Calculated properties

4H-silicon carbide, Ga_C, 4H structure, h site of the C sublattice, defect charge -1, 1 × 10^20 defects per cm³, scattering by free carriers omitted by PBEsol (partly with r2SCAN force constants) + T-matrix and Boltzmann transport (remark: the same calculation in r2SCAN missed its lab check on dopants that give free carriers; the defect's scattering is probably a little low) -> mean phonon-defect scattering rate at 2 THz (force-constant perturbation only) 0.20 ns⁻¹, mean phonon-defect scattering rate at 3 THz (force-constant perturbation only) 1.0 ns⁻¹, mean phonon-defect scattering rate at 4 THz (force-constant perturbation only) 3.7 ns⁻¹, mean phonon-defect scattering rate at 6 THz (force-constant perturbation only) 38 ns⁻¹, mean phonon-defect scattering rate at 8 THz (force-constant perturbation only) 170 ns⁻¹, mean phonon-defect scattering rate at 12 THz (force-constant perturbation only) 100 ns⁻¹